Computed values

- PdAgZn14 (space group P4/mmm): r²SCAN states at the Fermi level per eV per atom of its element (Pd 4d) 0.19, states at the Fermi level per eV per atom of its element (Ag 4d) 0.066, states at the Fermi level per eV per atom of its element (Zn 3d) 0.008
- In4IrRuSr2 (space group Amm2, #38): r²SCAN states at the Fermi level per eV per atom of its element (Sr 4d) 0.31, states at the Fermi level per eV per atom of its element (Ru 4d) 1.17, states at the Fermi level per eV per atom of its element (Ir 5d) 0.51, states at the Fermi level per eV per atom of its element (In 5s) 0.051, states at the Fermi level per eV per atom of its element (In 5p) 0.42
- Cu3IrSc4 (space group R-3m, #166): r²SCAN states at the Fermi level per eV per atom of its element (Sc 3d) 0.80, states at the Fermi level per eV per atom of its element (Ir 5d) 0.23, states at the Fermi level per eV per atom of its element (Cu 3d) 0.14
- Ga4Ir3La (space group P4/mmm, #123): r²SCAN states at the Fermi level per eV per atom of its element (La 5d) 0.62, states at the Fermi level per eV per atom of its element (La 4f) 0.093, states at the Fermi level per eV per atom of its element (Ir 5d) 0.67, states at the Fermi level per eV per atom of its element (Ga 4s) 0.047, states at the Fermi level per eV per atom of its element (Ga 4p) 0.36
- Cu6As (space group R-3m): r²SCAN states at the Fermi level per eV per atom of its element (Cu 3d) 0.090, states at the Fermi level per eV per atom of its element (As 4s) 0.035, states at the Fermi level per eV per atom of its element (As 4p) 0.41
- AlZn2Ag3 (space group Cmmm, #65): r²SCAN states at the Fermi level per eV per atom of its element (Ag 4d) 0.033, states at the Fermi level per eV per atom of its element (Zn 3d) 0.004, states at the Fermi level per eV per atom of its element (Al 3p) 0.31
- BaLa(BO3)2 (space group R-3): r²SCAN states at the Fermi level per eV per atom of its element (Ba 5d) 0.082, states at the Fermi level per eV per atom of its element (La 5d) 0.12, states at the Fermi level per eV per atom of its element (La 4f) 0.084, states at the Fermi level per eV per atom of its element (B 2p) 0.004, states at the Fermi level per eV per atom of its element (O 2p) 0.99
- Cu6AuAl2 (space group P-1): r²SCAN states at the Fermi level per eV per atom of its element (Cu 3d) 0.090, states at the Fermi level per eV per atom of its element (Au 5d) 0.083, states at the Fermi level per eV per atom of its element (Al 3p) 0.39
- AlCu3La2Ge4 (space group P-4m2, #115): r²SCAN states at the Fermi level per eV per atom of its element (La 5d) 0.20, states at the Fermi level per eV per atom of its element (La 4f) 0.055, states at the Fermi level per eV per atom of its element (Cu 3d) 0.069, states at the Fermi level per eV per atom of its element (Al 3p) 0.041, states at the Fermi level per eV per atom of its element (Ge 4s) 0.021, states at the Fermi level per eV per atom of its element (Ge 4p) 0.18
- PaAs2 (space group P4/nmm, #129): r²SCAN states at the Fermi level per eV per atom of its element (Pa 6d) 0.25, states at the Fermi level per eV per atom of its element (Pa 5f) 1.24, states at the Fermi level per eV per atom of its element (As 4s) 0.010, states at the Fermi level per eV per atom of its element (As 4p) 0.14
- Ga3RhSc3Si2 (space group P-62m, #189): r²SCAN states at the Fermi level per eV per atom of its element (Sc 3d) 0.48, states at the Fermi level per eV per atom of its element (Rh 4d) 0.22, states at the Fermi level per eV per atom of its element (Ga 4s) 0.012, states at the Fermi level per eV per atom of its element (Ga 4p) 0.13, states at the Fermi level per eV per atom of its element (Si 3p) 0.068
- Sn2Ni2Mg3 (space group R-3m, #166): r²SCAN states at the Fermi level per eV per atom of its element (Ni 3d) 0.38, states at the Fermi level per eV per atom of its element (Sn 5s) 0.040, states at the Fermi level per eV per atom of its element (Sn 5p) 0.36
- Ti4Hf3As4 (space group Immm, #71): r²SCAN states at the Fermi level per eV per atom of its element (Hf 5d) 0.42, states at the Fermi level per eV per atom of its element (Ti 3d) 0.87, states at the Fermi level per eV per atom of its element (As 4s) 0.010, states at the Fermi level per eV per atom of its element (As 4p) 0.055
- CoPtSnO6 (space group P42nm): r²SCAN+U states at the Fermi level per eV per atom of its element (Co 3d) 0.12, states at the Fermi level per eV per atom of its element (Pt 5d) 0.65, states at the Fermi level per eV per atom of its element (Sn 5s) 0.005, states at the Fermi level per eV per atom of its element (Sn 5p) 0.020, states at the Fermi level per eV per atom of its element (O 2p) 0.20
- Al6Ga2Zr (space group C2/m, #12): r²SCAN states at the Fermi level per eV per atom of its element (Zr 4d) 0.87, states at the Fermi level per eV per atom of its element (Ga 4s) 0.045, states at the Fermi level per eV per atom of its element (Ga 4p) 0.20, states at the Fermi level per eV per atom of its element (Al 3p) 0.19
- AlNi15Ti4 (space group P4/mmm, #123): r²SCAN states at the Fermi level per eV per atom of its element (Ti 3d) 0.085, states at the Fermi level per eV per atom of its element (Ni 3d) 0.28, states at the Fermi level per eV per atom of its element (Al 3p) 0.069
- Cu2MgCe2 (space group P4/mbm, #127): r²SCAN states at the Fermi level per eV per atom of its element (Ce 5d) 1.03, states at the Fermi level per eV per atom of its element (Ce 4f) 0.85, states at the Fermi level per eV per atom of its element (Cu 3d) 0.054
- Cu4YBa2O8 (space group Cmmm, #65): r²SCAN states at the Fermi level per eV per atom of its element (Ba 5d) 0.012, states at the Fermi level per eV per atom of its element (Y 4d) 0.005, states at the Fermi level per eV per atom of its element (Cu 3d) 0.25, states at the Fermi level per eV per atom of its element (O 2p) 0.13
- Au4Cu2Pd3 (space group C2/m, #12): r²SCAN states at the Fermi level per eV per atom of its element (Pd 4d) 0.29, states at the Fermi level per eV per atom of its element (Cu 3d) 0.10, states at the Fermi level per eV per atom of its element (Au 5d) 0.078
- OsCr5 (space group P4/mmm, #123): r²SCAN states at the Fermi level per eV per atom of its element (Cr 3d) 0.42, states at the Fermi level per eV per atom of its element (Os 5d) 0.81
- Sc3Ag2In3 (space group P-62m): r²SCAN states at the Fermi level per eV per atom of its element (Sc 3d) 0.89, states at the Fermi level per eV per atom of its element (Ag 4d) 0.059, states at the Fermi level per eV per atom of its element (In 5s) 0.041, states at the Fermi level per eV per atom of its element (In 5p) 0.33
- SnNi3S4 (space group C2, #5): r²SCAN states at the Fermi level per eV per atom of its element (Ni 3d) 0.34, states at the Fermi level per eV per atom of its element (Sn 5s) 0.013, states at the Fermi level per eV per atom of its element (Sn 5p) 0.032, states at the Fermi level per eV per atom of its element (S 3p) 0.082
- MoO2 (space group Pnma, #62): r²SCAN+U states at the Fermi level per eV per atom of its element (Mo 4d) 0.11, states at the Fermi level per eV per atom of its element (O 2p) 0.036
- GaY2Te (space group Cmcm, #63): r²SCAN+rVV10 states at the Fermi level per eV per atom of its element (Y 4d) 0.95, states at the Fermi level per eV per atom of its element (Ga 4s) 0.018, states at the Fermi level per eV per atom of its element (Ga 4p) 0.25, states at the Fermi level per eV per atom of its element (Te 5s) 0.006, states at the Fermi level per eV per atom of its element (Te 5p) 0.085
- La12Ni6Sb (space group Im-3): r²SCAN states at the Fermi level per eV per atom of its element (La 5d) 1.27, states at the Fermi level per eV per atom of its element (La 4f) 0.13, states at the Fermi level per eV per atom of its element (Ni 3d) 0.28, states at the Fermi level per eV per atom of its element (Sb 5s) 0.046, states at the Fermi level per eV per atom of its element (Sb 5p) 0.30
- In3Mg5Ba2 (space group P-4m2, #115): r²SCAN states at the Fermi level per eV per atom of its element (Ba 5d) 0.86, states at the Fermi level per eV per atom of its element (In 5s) 0.026, states at the Fermi level per eV per atom of its element (In 5p) 0.52
- IrMn3V4 (space group Pmmm, #47): r²SCAN states at the Fermi level per eV per atom of its element (V 3d) 0.68, states at the Fermi level per eV per atom of its element (Mn 3d) 0.30, states at the Fermi level per eV per atom of its element (Ir 5d) 0.72
- ZnCu2Ni (space group I-4m2, #119): r²SCAN states at the Fermi level per eV per atom of its element (Ni 3d) 0.45, states at the Fermi level per eV per atom of its element (Cu 3d) 0.082, states at the Fermi level per eV per atom of its element (Zn 3d) 0.009
- Zn2PdCaGe (space group Imm2, #44): r²SCAN states at the Fermi level per eV per atom of its element (Ca 3d) 0.56, states at the Fermi level per eV per atom of its element (Pd 4d) 0.30, states at the Fermi level per eV per atom of its element (Zn 3d) 0.014, states at the Fermi level per eV per atom of its element (Ge 4s) 0.043, states at the Fermi level per eV per atom of its element (Ge 4p) 0.65
- Sn5Ba3 (space group Cmcm, #63): r²SCAN states at the Fermi level per eV per atom of its element (Ba 5d) 0.51, states at the Fermi level per eV per atom of its element (Sn 5s) 0.019, states at the Fermi level per eV per atom of its element (Sn 5p) 0.38
- Ga2Ag8Mg (space group C2/m, #12): r²SCAN states at the Fermi level per eV per atom of its element (Ag 4d) 0.040, states at the Fermi level per eV per atom of its element (Ga 4s) 0.080, states at the Fermi level per eV per atom of its element (Ga 4p) 0.48
- Sn2Ag2Y (space group P4/nmm, #129): r²SCAN states at the Fermi level per eV per atom of its element (Y 4d) 0.50, states at the Fermi level per eV per atom of its element (Ag 4d) 0.059, states at the Fermi level per eV per atom of its element (Sn 5s) 0.064, states at the Fermi level per eV per atom of its element (Sn 5p) 0.33